N2 adsorbed on Ru(0001), with a full layer of H in fcc hollows (coverage 0.99 per nm², intact) was studied in r²SCAN+rVV10, where its deformation energy of the surface equals 0.00 eV, its deformation energy of the adsorbate equals 0.00 eV, its interaction energy of the deformed adsorbate and surface equals -0.11 eV, its nonlocal dispersion term of the adsorption energy equals -0.09 eV, its zero-point energy change on adsorption equals 0.01 eV and its highest harmonic wavenumber of the adsorbate equals 2423 cm-1.